Formula & Symmetry & Theory & n(Gd 5d) per atom summed over filled states & Occupied Gd 5d band center relative to the Fermi level [eV] & n(Gd 4f) per atom summed over filled states & Occupied Gd 4f band center relative to the Fermi level [eV] & n(Ta 5d) per atom summed over filled states & Occupied Ta 5d band center relative to the Fermi level [eV] \\
\hline
tetragonal GdTaSi & P4/nmm & r2SCAN meta-GGA & 2.2 & -1.89 & 7.0 & -5.00 & 4.0 & -1.94 \\